With r2SCAN, we obtain for cleavage fracture along a (111) sheet of N_i defects in aluminum in Fm-3m, cubic (nitrogen sheet concentration 3.63/nm², equivalent to 1 in every 4 primitive planar cells, neutral supercell, split at an interlayer distance of 2.30 Å) (remark: not checked against measurements) a change in the relaxed work of separation per N atom (its segregation energy from the crystal to the new surface, negative if it embrittles) of -0.48 eV, a relative change in the relaxed work of separation (from the pure crystal's) of -14.8 % and a relaxed work of separation (both faces together) of 1.61 J/m².
With RPBE on rescaled r2SCAN geometries, we obtain for cleavage fracture along a (111) sheet of N_i defects in rhodium metal in Fm-3m, cubic (nitrogen sheet concentration 4.0/nm², equivalent to 1 in every 4 primitive planar cells, neutral supercell, split at an interlayer distance of 2.19 Å) (remark: not checked against measurements; may be of another magnetic state) a change in the relaxed work of separation per N atom (its segregation energy from the crystal to the new surface, negative if it embrittles) of -2.14 eV, a relative change in the relaxed work of separation (from the pure crystal's) of -36.5 % and a relaxed work of separation (both faces together) of 2.32 J/m².